| crystal | space group | method | result |
|---|---|---|---|
| GdRh2As2 | P4/nmm | PBE+U | mean atomic volume 18.1 A^3/atom |
| CuMo3 | R-3m | DFT-PBE | average DOS within approximately ±0.2 eV of the Fermi level 1.029 states/eV per atom; free-carrier plasma energy averaged over all directions 6.224 eV; Drude ħω_p (ab-plane component) 7.094 eV; ħω_p,c 3.946 eV; product of resistivity and electron mean free path, averaged over directions 6.638 10⁻¹⁶ Ω m²; resistivity–mean free path product in the basal plane 5.134 10⁻¹⁶ Ω m² |
| ordered Ti0.25Hf0.75O2 | Cmmm | B3LYP | theoretical direct gap E_g,dir 4.498 eV |
| EuZn2PAs | P3m1 | revPBE | largest single-site spin moment (m_max) 6.748 μB |